DFT results

[LDA] theta-Al2O3(100) surface in C2/m, 17.4 Å film: electron affinity = 3.14 eV [expt.: Al2O3 (phase not stated): electron affinity = 1.92 eV]
[LDA] wurtzite AlN in P63mc, (10-10) surface, 21.4 Å film: electron affinity = 3.08 eV [expt.: AlN (P63mc): electron affinity = 1.9 eV]
[PBE] AlAs3Ga2(100) surface in I-4m2, 4.1 Å film: electron affinity = 3.77 eV
[SCAN] Ga2AlAsSb2 in Imm2, (100) surface, 4.3 Å film: electron affinity = 4.17 eV
[PBEsol] Cd2ZnS2Se in Imm2, (100) surface, 4.1 Å film: electron affinity = 3.70 eV
[HSEsol] MgO(001) surface in Pm-3n, 3.8 Å film: electron affinity = 3.93 eV [expt.: MgO (rocksalt, Fm-3m): electron affinity = 0.85 eV (300 K)]
[optB88-vdW] SnPtSe4 in P2/m, sheet, 4 layers: electron affinity = 5.20 eV
[PBEsol+D3(BJ)] Al3PAs2 in I-4m2, (100) surface, 4.0 Å film: electron affinity = 3.58 eV